Calculated properties

* SrZrO3 [Imma]: vdW-DF-cx (remark: doubtful: it includes the strain energy of another functional's geometry) formation energy -3.59 eV per atom [lab value: SrZrO3 (Pnma): formation enthalpy -1767.3 kJ/mol (298 K)]
* AgGaO6Sn2 [R3]: DFT (PBEsol) volume 11.8 Å³ per atom
* GaPbTe [R-3m], -1.5% biaxial strain in the (0001) plane: rev-vdW-DF2 density of states within about 0.2 eV of the Fermi level 0.546 states/eV per atom, energy relative to the unstrained cell 2.888 meV/atom, mean in-plane stress, positive in tension -0.779 GPa
* Cu2S2Sr [I4/mmm]: PET-OMat-S (machine-learned potential) formation energy -0.91 eV per atom
* NTe3Zn [C2/m]: DFT-LDA formation energy 0.33 eV per atom
* CaLi4N2 [I4_1/amd], +2.4% biaxial strain in the (001) plane: DFT (PBEsol) lattice constant a 3.828 Å, lattice constant c 25.03 Å, density 1.736 g/cm³, mean distance to the nearest neighbour 2.036 Å, shortest distance from Li to its first shell of neighbours 1.914 Å, longest distance from Li to its first shell of neighbours 2.172 Å
* calcite-type BCrO3: DFT-LDA net magnetic moment 0.60 μB per atom
* alpha′-Ag3In [Pm-3m], +1.5% biaxial strain in the (110) plane: revPBE+D3(BJ) lowest optical phonon at the zone centre (negative if imaginary) 102.2 cm⁻¹